DFT results

| formula | symmetry | case | theory | result |
|---|---|---|---|---|
| HgW2Te4 | R-3m | - | HSE06+D3 | calculated Eg 1.16 eV |
| MnCo₂NiAl₄ | R-3m, no. 166 | - | r2SCAN | ΔHf -0.46 eV per atom |
| KPdVO₄ | C2/m, no. 12 | (001) surface plane, slab: large | the study of adsorption in HSE06+D4 (starting from r2SCAN+rVV10's structures) | H* adsorption energy ΔE_ads (hybrid DFT, HSE06+D4) 0.08 eV |
| Rb₂CaMgH₆ | P4/mmm, no. 123 | - | an estimate of Ce³⁺'s light (r2SCAN+U ΔSCF and a learned potential's force constants) | estimated ΔE_Stokes(Ce³⁺) 0.26 eV; predicted full width at half maximum of each of the two Ce³⁺ emission sub-bands at 300 K 322 meV |
| ZnAlCrSe₄ | Imma, no. 74 | - | HSE06 | calculated lowest direct bandgap 1.98 eV; calculated band gap including spin-orbit coupling 1.73 eV |
| SiTe | P2₁/c, no. 14 | - | r2SCAN+rVV10 | net magnetization 0.00 μ_B/atom |
| NaMg₂Al₂PTe₄ | P2₁, no. 4 | - | r2SCAN | net magnetization 0.00 μ_B/atom |
| Cd3GeTe4 | I-42m | - | HSE06 with spin-orbit coupling | Eg,dir − Eg (HSE06+SOC) 0.61 eV; HSE06 band gap reduction due to spin-orbit coupling 0.02 eV |
| Ti₂ZnN | C2/m, no. 12 | - | r2SCAN | ΔHf -1.12 eV per atom |
| Zr₂W₃Os | R-3m, no. 166 | (10-11) surface plane | r2SCAN | surface energy σ 3.06 J m⁻² |
| K₂PdSi₅S₁₂ | P4/nbm, no. 125 | (100) surface plane | r2SCAN | surface energy σ 0.10 J m⁻² |
| Zr3As | P42/n | - | r2SCAN | net magnetization 0.00 μ_B/atom |
| Ti5Ta2Re3Ni2Cu6 | P4/mmm | - | r2SCAN | mass per unit volume 11.01 g/cm³; E_compound − E_competing phases 3 meV per atom; cohesive energy (E_coh) 5.55 eV per atom; density of states at the Fermi level 0.35 per eV per atom |
| Cs5HI4 | P4/m | - | r2SCAN+rVV10 | electron density-of-states effective mass 0.89 mₑ; DOS effective mass md* for holes 3.35 mₑ; closest approach in energy of the next band to the lowest conduction band in the vicinity of the CBM 0.00 eV; electron effective mass in the lightest direction 0.45 mₑ; heaviest principal electron mass 0.92 mₑ; energy of the lowest opposite-spin conduction state above the conduction band minimum 0.00 eV |
| Ti₂AlSi₃ | Amm2, no. 38 | (113) surface plane | r2SCAN | surface energy σ 1.72 J m⁻² |
| Ni₄GaSi₇ | P-43m, no. 215 | - | r2SCAN | bulk modulus B0 160 GPa |
| MnSc₂Mo₂O₁₂ | Pbcn, no. 60 | - | r2SCAN | mass per unit volume 3.00 g/cm³; E_compound − E_competing phases 73 meV per atom; cohesive energy (E_coh) 5.78 eV per atom |
| CsSiF₅ | P2₁2₁2₁, no. 19 | - | r2SCAN+rVV10 | ΔHf -3.45 eV per atom |
| Cu₃Be₂B₃Te₈ | P222₁, no. 17 | H in an interstitial position (Hᵢ) | the study of a defect (r2SCAN+rVV10, against HSE06's band edges) | defect formation enthalpy at mid-gap EF under the growth conditions most favourable to the defect 1.30 eV |
| In₄GaO₆(PO₄) | P-1, no. 2 | - | r2SCAN | shear modulus G 48 GPa; Young modulus 125 GPa |
| CsZnSi₃As₅ | P222₁, no. 17 | - | HSE06+D3 | mass per unit volume 4.74 g/cm³; E_compound − E_competing phases 102 meV per atom |
| Y₇Rh₂Te₂ | Imm2, no. 44 | neutral Y vacancy defect (VY) | r2SCAN | ΔM_tot per vacancy 3.61 Bohr magnetons |
| GaTiAsO₆ | P321, no. 150 | - | HSE06 | calculated lowest direct bandgap 4.28 eV; calculated band gap including spin-orbit coupling 4.25 eV; mass per unit volume 5.48 g/cm³; E_compound − E_competing phases 59 meV per atom |
| scheelite HfGeO₄ | - | neutral O vacancy defect (VO) | r2SCAN with the RPA's correction | oxygen vacancy energy E_vac with the random-phase approximation (RPA) correction 4.61 eV |